{"compound": "V6Pt7", "space_group": "R-3m", "method": "DFT (PBEsol)", "average volume per atom [A^3/atom]": 15}
{"compound": "monoclinic CmS2", "space_group": "P21/m, monoclinic", "method": "DFT (r2SCAN)", "average volume per atom [A^3/atom]": 21}
{"compound": "tetragonal CoPtNi2Ag4", "space_group": "I4mm, tetragonal", "method": "hybrid DFT (HSE06)", "remark": "doubtful", "C44 [GPa]": 53.38, "Poisson's ratio from the Hill-averaged bulk and shear moduli": 0.346, "polycrystalline longitudinal elastic wave velocity v_l [km/s]": 3.940, "shear sound speed (polycrystalline) [km/s]": 1.913, "θ_D from the mean sound velocity [K]": 257.1}
{"compound": "orthorhombic Nb3CrN3", "space_group": "Immm, orthorhombic", "method": "DFT (r2SCAN)", "ΔH_f [eV atom⁻¹]": -1.0}